DFT results

Cr₂Na₂Se₆U (C2/m, no. 12) by r²SCAN => magnetisation 0.35 T
HfMn₄Ti₃ (P4/mmm, no. 123) by r²SCAN => magnetisation 0.60 T, spin polarisation at Fermi level -55 %
Pd₁₃Rh₂ (P-1, no. 2) by r²SCAN => magnetisation 0.44 T, spin polarisation at Fermi level -70 %
CuMnSi₂Y (I-4m2, no. 119) by r²SCAN => magnetisation 0.50 T, spin polarisation at Fermi level -38 %
KMnZrSe3 (Cmcm) by r2SCAN+rVV10 => magnetisation 0.31 T, spin polarisation at Fermi level -100 %
Fe₃GaMn (P2₁/m, no. 11) by r²SCAN => magnetisation 2.05 T, spin polarisation at Fermi level -28 %
CrFe₂Zn (Cmmm, no. 65) by r²SCAN => magnetisation 1.12 T, spin polarisation at Fermi level 4 %
NbNi₈ (I4/mmm, no. 139) by r²SCAN => magnetisation 0.29 T, spin polarisation at Fermi level -68 %